First-principles data

When ordered Zr0.5Ti0.5O2 (space group Cmmm, #65) is calculated with DFT-PBEsol, the a-axis length is 6.641 Å, the b-axis length is 6.707 Å, the unit-cell edge length c is 3.108 Å, the calculated density is 4.873 g/cm3 and the average nearest-neighbor distance ⟨dNN⟩ is 1.986 Å. Experimentally, Zr0.5Ti0.5O2 (orthorhombic, Pbcn) has a density of 5.15 g/cm³ (theoretical density from unit cell).

When brookite titania (+2.4% biaxial strain in the (001) plane) is calculated with DFT-PBEsol, the average in-plane stress (σxx + σyy)/2 (tensile > 0) is 7.253 GPa.

We ran PET-OMAD-S+D3(BJ) (machine-learned potential) on BiGaSe2Te (space group R3m) (remark: without LO-TO splitting) and found that its highest Γ-point phonon frequency is 180 1/cm.

When PtCo3Si4 (space group R3, #146) is calculated with GFN1-xTB (tight binding), the lowest zone-center optical phonon frequency (negative if imaginary) is 92.91 1/cm.

We ran DFT-PBEsol on MnCo2CuGe2 (space group P-3m1, #164) (+4.5% shear strain between [1-100] and [0001]) and found that its total magnetic moment per atom is 0.6 μB per atom.

We ran GFN1-xTB (tight binding) on ordered In0.5Ga0.5N (space group P3m1, #156) (-1.5% biaxial strain in the (0001) plane) and found that its volume is 15 Å³ per atom.

We ran DFT-PBE on Hf2Ti3C5 (space group R-3m) (+0.5% biaxial strain in the (0001) plane) and found that its (0001) out-of-plane strain is -0.282 %.

We ran MACE-MPA-0 (machine-learned potential) on ordered Sn0.5Ge0.5Te (space group Cm, #8) (+2.4% shear strain between [001] and [010]) and found that its strain energy Es is 1.146 meV atom⁻¹ and its τ is 0.493 GPa.